DFT results

PtCOCl2 in P2_1/c, No. 14; r2SCAN+D4; net magnetic moment μ 0.00 μ_B/atom
NaCsO in P4/nmm, No. 129; r2SCAN; ΔHf -1.22 eV atom⁻¹
sodium manganese dioxide (NaMnO2) in I4_1/amd, No. 141; r2SCAN+U; density 4.39 g cm⁻³; energy above the convex hull of competing phases 120 meV per atom; Fermi-level density of states 0.06 per eV per atom; vs measured: NaMnO2 (β, Pmmn): density = 4.2 g/cm³
BaLiP7 in R3m, No. 160; HSE06; theoretical band gap 2.10 eV